Simulation summary

free-standing ZrO2 slab (parent phase: monoclinic P21/c, orientation: (111), cation layers: 5), surface loading of 1 NH3 for every 49 Å² of each face by r2SCAN+rVV10 (remark: not checked against measurements; sensitive to the arrangement of H; the k-mesh can miss a band edge) → average bulk-based EA of the two surfaces 1.92 eV
freestanding rutile-type TiO2 (P42/mnm) nanosheet with (110) faces and a thickness of 4 cation layers, 2×1 cell, with 2 × (O replaced by 2 F) on each face per 38 Å² cell by one-shot HSE06 on r2SCAN+rVV10 orbitals and geometries (remark: not checked against measurements; one-shot gaps come out too wide in this compound; the k-mesh can miss a band edge) → electron affinity χ (two-surface average) 5.80 eV, calculated bandgap energy (counting any surface states) 3.9 eV
isolated slab with 8 metal-atom layers built from bulk ferroelectric Pca21 HfO2 in the (111) orientation, polar c axis, coverage of 4 H2O per 45 Å² on each face by one-shot HSE06 on r2SCAN+rVV10 orbitals and geometries (remark: not checked against measurements; some molecules are loosely bound and turn easily; sensitive to the arrangement of H; the k-mesh can miss a band edge) → bulk-based EA of the positively polarized surface -1.20 eV, electron affinity of the P− face measured from the bulk EC 1.99 eV
free-standing (100) film of 2 cation layers cut from body-centred tetragonal (P42/mnm) ZnO, indexing cell: 5.5 × 5.5 × 3.3 Å, adsorbates: none by one-shot HSE06 on r2SCAN+rVV10 orbitals and geometries (remark: not checked against measurements; the k-mesh can miss a band edge) → average bulk-based EA of the two surfaces 4.26 eV
isolated slab of 6 cation layers cut parallel to the (100) plane of β-Ga2O3 (space group C2/m), indexed on a 12.2 × 3.0 × 5.8 Å cell, 2×1 cell, with 1 × (O added as a peroxide) on each face per 35 Å² cell by one-shot HSE06 on r2SCAN+rVV10 orbitals and geometries (remark: not checked against measurements; the k-mesh can miss a band edge) → average bulk-based EA of the two surfaces 4.68 eV
freestanding rutile-type GeO2 (P42/mnm) nanosheet with (110) faces and a thickness of 4 cation layers, clean film held at +2% biaxial lattice strain by one-shot HSE06 on r2SCAN+rVV10 orbitals and geometries (remark: not checked against measurements; the k-mesh can miss a band edge) → average bulk-based EA of the two surfaces 6.11 eV
a free-standing (110) film of 6 cation layers cut from tetragonal (P42/nmc) Hf0.5Zr0.5O2, indexed on a 3.6 × 3.6 × 5.2 Å cell, Hf and Zr in alternate planes, with 1 H2O taken up on each face per 26 Å² cell by one-shot HSE06 on r2SCAN+rVV10 orbitals and geometries (remark: not checked against measurements; it may have no barrier to the lower form; sensitive to the arrangement of H; only metastable; the k-mesh can miss a band edge) → average bulk-based EA of the two surfaces 1.87 eV
free-standing (110) film of 12 cation layers cut from zinc blende (F-43m) AlN, indexing cell: 4.4 × 4.4 × 4.4 Å, adsorbates: none by r2SCAN+rVV10 (remark: not checked against measurements; the k-mesh can miss a band edge) → average bulk-based EA of the two surfaces 2.55 eV
freestanding rutile-type SnO2 (P42/mnm) nanosheet with (100) faces and a thickness of 6 cation layers, 2 by 1 cell, each surface having taken up 2 HF for every 30 Å² by one-shot HSE06 on r2SCAN+rVV10 orbitals and geometries (remark: not checked against measurements; sensitive to the arrangement of H; a one-shot gap may be too wide; the k-mesh can miss a band edge) → electron affinity χ (two-surface average) 6.07 eV, calculated bandgap energy (counting any surface states) 3.3 eV